Calculations on tetragonal lithium scandium nickel antimonide (LiScNi2Sb2) (P-4m2) with r2SCAN+rVV10 yield an energy above competing phases of 92 meV/atom and a states at Fermi level of 0.48 per eV per atom.
With r2SCAN+rVV10, we obtain for orthorhombic Na2Zn intermetallic (Pnma) a net magnetic moment of 0.00 μB/atom.
Calculations on Nb5Ga3 (I4/mcm) with DFT-r2SCAN yield a density of 8.32 g/cm³, an energy above competing phases of 10 meV/atom, a cohesive energy of 5.50 eV/atom and a states at Fermi level of 0.52 per eV per atom.
Calculations on InZrS2 (R-3m) with DFT-r2SCAN yield a volume of 24.0 Å³/atom.
Calculations on tetragonal CaAl2S4 (calcium thioaluminate) (I-4) with DFT-r2SCAN yield a hydrostatic piezoelectric coefficient of 0.0 pC/N, a largest piezoelectric shear coefficient of 129.3 pC/N and a largest coupling of a shear thickness vibration of 32.7 %.
Calculations on cubic ScMnPd6 intermetallic (Fm-3m) with DFT-PBE yield a volume of 15.6 Å³/atom.
Calculations on CaMgZr2N4 (P2/m) with DFT-r2SCAN yield a static dielectric constant of 76.3.
With r2SCAN+rVV10, we obtain for hexagonal K4Po3 (P63/mmc) (remark: without LO-TO splitting) a highest zone-center phonon frequency of 124 cm-1.